Computed values

r2SCAN meta-GGA gives Ba4PoI4(001) surface in C2/m (10.4 Å slab) a surface energy of 0.14 J/m2.
r2SCAN+D3(BJ) gives the point defect As_{S} (site 3 of 3) in TaMo3S6Se2 in P-6m2 (substituted fraction x = 1/18) a density of states within about 0.4 eV of the Fermi level of 0.292 states/eV per atom.